Q: What does r²SCAN give for SrHg (Pm-3m, cubic)?
A: The density of states within about 0.2 eV of the Fermi energy is 0.622 states/eV per atom and the mean Fermi velocity ⟨v_F⟩ is 6.773 10⁵ m/s.

Q: What does PBEsol give for Mn3Fe3Sn2 (P-6m2, hexagonal)?
A: The density of states within about 0.2 eV of the Fermi energy is 0.784 states/eV per atom, the electron spin polarization in an energy window around E_F is 27.30 % and the largest single-site spin moment (m_max) is 1.874 μB.

Task: estimate the PBEsol result for Cu2AuGa (Fm-3m, cubic).
Answer: density of states within about 0.2 eV of the Fermi energy 0.272 states/eV per atom and mean Fermi velocity ⟨v_F⟩ 11.82 10⁵ m/s

Q: What does revPBE give for tetragonal WSi2 (I4/mmm) (-1.5% biaxial strain in the (100) plane)?
A: The density of states within about 0.2 eV of the Fermi energy is 0.089 states/eV per atom, the ΔE vs. the undeformed cell is 10.19 meV/atom and the avg. in-plane stress (+ = tension) is -8.115 GPa.

Task: estimate the LDA result for a sheet of SnHgTeSe (-1.5% uniaxial strain in its plane, at right angles to a shortest lattice vector) (remark: doubtful: the k-mesh, or the interpolation on it, may be too coarse).
Answer: density of states within about 0.2 eV of the Fermi energy 0.428 states/eV per atom

Q: What does PW91 give for CoAl (P213, cubic) (in the CoSi lattice)?
A: The density of states within about 0.2 eV of the Fermi energy is 0.683 states/eV per atom.

Q: What does LDA give for FeCo2Ni (C2/m, monoclinic)?
A: The density of states within about 0.2 eV of the Fermi energy is 1.118 states/eV per atom, the mean Fermi velocity ⟨v_F⟩ is 2.561 10⁵ m/s, the electron spin polarization in an energy window around E_F is -68.87 % and the largest single-site spin moment (m_max) is 2.602 μB.

Task: estimate the LDA result for MgZn (P-6m2) (+1.5% biaxial strain in the (0001) plane).
Answer: density of states within about 0.2 eV of the Fermi energy 0.304 states/eV per atom, mean Fermi velocity ⟨v_F⟩ 11.26 10⁵ m/s, ΔE vs. the undeformed cell 2.547 meV/atom and avg. in-plane stress (+ = tension) 1.496 GPa

Q: What does LDA give for a sheet of Mo2ReS5Se (+0.8% biaxial strain in its plane) (remark: doubtful)?
A: The density of states within about 0.2 eV of the Fermi energy is 0.389 states/eV per atom.

Task: estimate the revPBE result for Ba2CaOsO6 (Fm-3m, cubic).
Answer: density of states within about 0.2 eV of the Fermi energy 0.461 states/eV per atom, electron spin polarization in an energy window around E_F 87.62 % and largest single-site spin moment (m_max) 0.832 μB

Q: What does PBEsol give for PdNiAgIn2 (P3m1, trigonal) (+1.5% biaxial strain parallel to (0001))?
A: The density of states within about 0.2 eV of the Fermi energy is 0.515 states/eV per atom, the ΔE vs. the undeformed cell is 5.067 meV/atom and the avg. in-plane stress (+ = tension) is 3.108 GPa.

Task: estimate the PBE+U result for WTiO4 (Cmmm, orthorhombic) (+3.38% [100]/[010] shear strain).
Answer: density of states within about 0.2 eV of the Fermi energy 0.653 states/eV per atom, ΔE vs. the undeformed cell 1.812 meV/atom and τ_shear 1.540 GPa

Q: What does PBE give for β1-Ni3Si (+3.6% biaxial strain parallel to (111)) (remark: doubtful)?
A: The density of states within about 0.2 eV of the Fermi energy is 0.491 states/eV per atom.

Task: estimate the r²SCAN result for MnP-type NiSi (Pnma, orthorhombic) (-1% biaxial strain parallel to (001)).
Answer: density of states within about 0.2 eV of the Fermi energy 0.283 states/eV per atom

Q: What does PBE+D4 give for BaHg (Pm-3m, cubic)?
A: The density of states within about 0.2 eV of the Fermi energy is 0.695 states/eV per atom and the mean Fermi velocity ⟨v_F⟩ is 6.711 10⁵ m/s.

Task: estimate the PBE result for ScVAlAs (Pm).
Answer: density of states within about 0.2 eV of the Fermi energy 0.478 states/eV per atom